DFT results

At the PBEsol (partly with r²SCAN force constants) + T-matrix and Boltzmann transport level, interstitial Si (Si<sub>i</sub>) in β-gallium oxide (space group C2/m, No. 12) (charge state +4, free-carrier scattering neglected, defect concentration 1 × 10²⁰ cm⁻³, directionally averaged) (remark: the same calculation in r2SCAN missed its lab check on dopants that give free carriers; the defect's scattering is probably a little low; probably a little high, from the phonon mesh; rough, as a distortion around the defect is nearly unstable) shows a reduction in lattice thermal conductivity at 300 K of 49 % and a defect-induced thermal resistivity at 300 K of 58 m K/kW.